Simulation summary

## K₂AuAsS₄ (P2₁/m), neutral Au-on-As antisite, 32-atom supercell
HSE06 results
calculated largest energy gap near the Fermi level: 0.579 eV
calculated occupied-unoccupied gap: 0.515 eV